Simulation summary

r2SCAN predicts that Ca3SiO (Imma) ((010) biaxial strain, ε = -3%) has a maximum distance from Si to its first-shell neighbors of 3.436 angstrom and an out-of-plane strain ε⊥ for the (010) orientation of 1.329 %.
r2SCAN predicts that Si3GeC6 (Cm) (under uniaxial strain of +1.2% in the [100] direction) has a maximum distance from Si to its first-shell neighbors of 1.972 angstrom and a strain averaged over the two transverse directions of -0.127 %.
r2SCAN predicts that TiCoSi (Pnma) has a maximum distance from Si to its first-shell neighbors of 2.622 angstrom.
r2SCAN predicts that Co3Ni3Ge2Si4 (Pm) (P = 16 GPa) has a maximum distance from Si to its first-shell neighbors of 2.634 angstrom and a relative volume change of -7.533 %.